Crystal, Symmetry, Case, Functional, Calculated band gap [eV]
PtZrTiS6, -, "2D form, biaxial in-plane strain ε = +1.5%", HSE06, 1.84
aluminum chloride, -, "2D form, biaxial in-plane strain ε = -2%", GLLB-SC, 9.04
MnFeSe2, P-3m1, -, optB88-vdW, 0.00
thallium hexachlorostannate, Fm-3m, -, GLLB-SC, 4.43